Crystal	System	Theory	Remark	Electric quadrupole interaction constant C_Q(⁶⁷Zn) [MHz]
amorphous InGaZnO4 (cooled at 270 K/ps)	Zn atom (bonded to 4 O at 1.91 to 1.95 Å), defect-free, quenched sample 3	r²SCAN with semicore states	such values missed their lab check; a learned potential made the glass	12.9